{"formula": "Ni9InSb2", "sg": "Cmcm", "xc": "r²SCAN", "density [g/cm³]": 9.78, "energy above competing phases [meV/atom]": 41, "cohesive energy [eV/atom]": 4.18, "states at Fermi level [per eV per atom]": 0.55}
{"formula": "NaCl-type SnAs", "xc": "r²SCAN", "density [g/cm³]": 6.77, "cohesive energy [eV/atom]": 3.11, "states at Fermi level [per eV per atom]": 0.307}
{"formula": "aluminum chromium tantalum oxide Al7CrTa16O48", "sg": "Fmmm", "xc": "r²SCAN", "density [g/cm³]": 8.37, "energy above competing phases [meV/atom]": 35, "cohesive energy [eV/atom]": 7.10}
{"formula": "Co10Ge3O16", "sg": "R-3m", "xc": "r²SCAN", "density [g/cm³]": 6.02, "energy above competing phases [meV/atom]": 37, "cohesive energy [eV/atom]": 4.95}
{"formula": "calcium iron oxide Ca2Fe7O11", "sg": "C2/m", "xc": "r²SCAN", "density [g/cm³]": 5.13, "energy above competing phases [meV/atom]": 30, "cohesive energy [eV/atom]": 5.32}
{"formula": "Pd5Hg3 intermetallic", "sg": "Cmmm", "xc": "r²SCAN", "density [g/cm³]": 13.97, "energy above competing phases [meV/atom]": -5, "cohesive energy [eV/atom]": 2.95, "states at Fermi level [per eV per atom]": 0.29}
{"formula": "CuSc8Al7F48", "sg": "P-1", "xc": "r²SCAN", "density [g/cm³]": 2.99, "energy above competing phases [meV/atom]": 4, "cohesive energy [eV/atom]": 5.54}
{"formula": "tin telluride Sn2Te3", "sg": "R-3m", "xc": "r²SCAN", "density [g/cm³]": 6.30, "energy above competing phases [meV/atom]": 2, "cohesive energy [eV/atom]": 2.87, "states at Fermi level [per eV per atom]": 0.51}
{"formula": "stillwellite-type LaGeBO5", "sg": "P3_1", "xc": "r²SCAN", "density [g/cm³]": 5.15, "energy above competing phases [meV/atom]": -5, "cohesive energy [eV/atom]": 6.30}
{"formula": "GeSiTe3", "sg": "P2_1/c", "xc": "r²SCAN+rVV10", "density [g/cm³]": 4.82, "energy above competing phases [meV/atom]": 86, "cohesive energy [eV/atom]": 3.27}
{"formula": "NiIn2 intermetallic", "sg": "I4/mmm", "xc": "r²SCAN", "density [g/cm³]": 8.20, "energy above competing phases [meV/atom]": 2, "cohesive energy [eV/atom]": 3.34, "states at Fermi level [per eV per atom]": 0.41}
{"formula": "zirconium ruthenium arsenide ZrRuAs", "sg": "P-62m", "xc": "r²SCAN", "density [g/cm³]": 9.01, "energy above competing phases [meV/atom]": 7, "cohesive energy [eV/atom]": 5.90, "states at Fermi level [per eV per atom]": 0.79}
{"formula": "Hf3Al4C6", "sg": "R-3m", "xc": "r²SCAN", "density [g/cm³]": 7.69, "energy above competing phases [meV/atom]": 20, "cohesive energy [eV/atom]": 6.73, "states at Fermi level [per eV per atom]": 0.14}
{"formula": "SnGeTe3", "sg": "P2_1/c", "xc": "r²SCAN", "density [g/cm³]": 5.43, "energy above competing phases [meV/atom]": 37, "cohesive energy [eV/atom]": 2.91}
{"formula": "calcium aluminum oxide CaAl2O4", "sg": "P2_1/m", "xc": "r²SCAN+rVV10", "density [g/cm³]": 3.66, "energy above competing phases [meV/atom]": -17, "cohesive energy [eV/atom]": 6.40, "experiment": "CaAl2O4 (monoclinic, P21/c): density = 2.98 g/cm³ (298 K)"}
{"formula": "strontium gold oxide SrAu2O4", "sg": "I4_1/a", "xc": "r²SCAN", "density [g/cm³]": 9.21, "energy above competing phases [meV/atom]": -219, "cohesive energy [eV/atom]": 4.07}
{"formula": "Ti2GaC MAX phase", "sg": "P6_3/mmc", "xc": "r²SCAN", "density [g/cm³]": 5.41, "energy above competing phases [meV/atom]": -18, "cohesive energy [eV/atom]": 5.81, "states at Fermi level [per eV per atom]": 0.31}
{"formula": "lanthanum gold oxide LaAuO3", "sg": "C2/m", "xc": "r²SCAN", "density [g/cm³]": 8.33, "energy above competing phases [meV/atom]": 31, "cohesive energy [eV/atom]": 5.23}
{"formula": "bct Sn", "sg": "I4/mmm", "xc": "r²SCAN", "density [g/cm³]": 7.22, "energy above competing phases [meV/atom]": 234, "cohesive energy [eV/atom]": 2.99, "states at Fermi level [per eV per atom]": 0.50, "experiment": "Sn (phase not stated): cohesive energy = 302 kJ/mol (heat of sublimation at 0 K, vapor pressure); Sn (β, white, I41/amd): density = 7298 kg/m³ (298 K)"}
{"formula": "Ca23Ge4VO32", "sg": "Cmmm", "xc": "HSE", "density [g/cm³]": 3.59, "energy above competing phases [meV/atom]": 85}
{"formula": "Ca7MnZr8(BO3)16", "sg": "R-3", "xc": "r²SCAN", "density [g/cm³]": 3.71, "energy above competing phases [meV/atom]": 13, "cohesive energy [eV/atom]": 6.85}
{"formula": "Lu2SI2", "sg": "R-3m", "xc": "r²SCAN", "density [g/cm³]": 7.27, "energy above competing phases [meV/atom]": -4, "cohesive energy [eV/atom]": 4.49, "states at Fermi level [per eV per atom]": 0.21}
{"formula": "TiIrZn intermetallic", "sg": "P-3m1", "xc": "r²SCAN", "density [g/cm³]": 11.83, "cohesive energy [eV/atom]": 5.01, "states at Fermi level [per eV per atom]": 0.356}
{"formula": "scandium tungsten nitride ScWN3", "sg": "R3c", "xc": "r²SCAN", "density [g/cm³]": 7.79, "energy above competing phases [meV/atom]": 50, "cohesive energy [eV/atom]": 6.37}
{"formula": "L12 FeNi3", "sg": "Pm-3m", "xc": "r²SCAN", "density [g/cm³]": 8.87, "energy above competing phases [meV/atom]": -29, "cohesive energy [eV/atom]": 4.79, "states at Fermi level [per eV per atom]": 0.61}
{"formula": "LaScIr intermetallic", "sg": "P4/nmm", "xc": "r²SCAN", "density [g/cm³]": 8.73, "energy above competing phases [meV/atom]": 8, "cohesive energy [eV/atom]": 5.79, "states at Fermi level [per eV per atom]": 1.08}
{"formula": "Ta36Al12SiC11", "sg": "P2/m", "case": "ISPIN = 1", "xc": "r²SCAN", "density [g/cm³]": 12.93, "cohesive energy [eV/atom]": 7.43, "states at Fermi level [per eV per atom]": 0.361}
{"formula": "Hf3Nb2Al3 intermetallic", "sg": "P6_3/mcm", "xc": "r²SCAN", "density [g/cm³]": 8.84, "energy above competing phases [meV/atom]": 11, "cohesive energy [eV/atom]": 5.73, "states at Fermi level [per eV per atom]": 0.64}
{"formula": "Mg4RuIn8Sn3As16", "sg": "I-4m2", "xc": "r²SCAN+rVV10", "density [g/cm³]": 5.09, "energy above competing phases [meV/atom]": 87, "cohesive energy [eV/atom]": 3.28}
{"formula": "Na14AuCd intermetallic", "sg": "P4/mmm", "xc": "r²SCAN+rVV10", "density [g/cm³]": 2.08, "energy above competing phases [meV/atom]": 38, "cohesive energy [eV/atom]": 1.33, "states at Fermi level [per eV per atom]": 0.40}
{"formula": "mercury phosphide HgP", "sg": "C2/m", "xc": "r²SCAN", "density [g/cm³]": 7.73, "energy above competing phases [meV/atom]": 89}
{"formula": "lead lanthanum telluride PbLa5Te4", "sg": "I4/m", "xc": "r²SCAN+rVV10", "density [g/cm³]": 6.84, "energy above competing phases [meV/atom]": -7, "cohesive energy [eV/atom]": 5.11, "states at Fermi level [per eV per atom]": 0.54}